DFT results

DFT (PBEsol) gives low cristobalite (silicon(IV) oxide) (applied [001]–[100] shear of +2.25%) a hole effective mass (harmonic mean over directions) of 1.813 m0, an E_strained − E_unstrained of 1.660 meV atom⁻¹ and a tangential stress of 1.607 GPa.